DFT results

Ni-Fe compound NiFe in Pm-3m by WC (remark: doubtful: it includes the strain energy of another functional's geometry) -> formation energy 0.1 eV/atom
GeSc4Te7 in P-3m1, -1.6% biaxial strain in the (0001) plane by vdW-DF-cx -> effective mass of electrons 0.59 m_0
niobium tungsten molybdenum sulfide (NbWMo2S8) in Pmm2 by PBE+D3(BJ) -> a 3.191 Å, b-axis length 11.93 Å, unit cell dimension c 5.532 Å, density 5.719 g/cm3, mean distance to the closest neighbouring atom 2.408 Å, minimum distance from S to its nearest neighbors 2.404 Å
Nb2S5 in I4/mmm, at 7.5 GPa by PBEsol -> density 3.528 g/cm3, mean distance to the closest neighbouring atom 2.252 Å, average of the 2 shortest interatomic distances from the S site 2.292 Å
strontium gallium phosphide (SrGa2P2) in P6_3/mmc by PBE (remark: doubtful: the gap is so narrow that the bands may be inverted) -> reciprocal of the direction-averaged inverse hole effective mass 0.101 m_0
ZnSiO3 in C2/m, +3% uniaxial strain along [010], other dimensions held by PBE -> effective mass of electrons 0.30 m_0
strontium titanium vanadium oxide (Sr2TiVO6) in P4/mmm, +1.6% biaxial strain in the (100) plane, other dimensions held by MACE-MPA-0 (machine-learned potential) -> ΔE vs. the undeformed cell 7.738 meV per atom, half-trace of the in-plane stress tensor (compression negative) 6.145 GPa
hafnium germanate (HfGeO4) in Pc by LDA (remark: doubtful: it includes the strain energy of another functional's geometry) -> formation energy -2.9 eV/atom